DFT results

Within r²SCAN, TaWIr10 in C2/m is found to have a ⟨d⟩ from the W site to its 12 NNs of 2.720 Å.

Within r²SCAN, W3CuAl2 in P2/m is found to have a ⟨d⟩ from the W site to its 12 NNs of 2.761 Å.

monoclinic ordered WSi0.75Ge0.25 in C2/m, no. 12 was studied in r²SCAN, where its ⟨d⟩ from the W site to its 12 NNs equals 2.814 Å.